| Crystal | Space group | Functional | Remark | Areal ballistic conductance for transport normal to the (001) plane [×10¹⁵ S/m²] | Areal ballistic conductance for transport normal to the (110) plane [×10¹⁵ S/m²] | Areal ballistic conductance for transport normal to the (111) plane [×10¹⁵ S/m²] | Average Sharvin conductance per unit area over all plane orientations [×10¹⁵ S/m²] |
|---|---|---|---|---|---|---|---|
| Ag | Fm-3m | RPBE | not checked against measurements | 0.821 | 0.866 | 0.826 | 0.842 |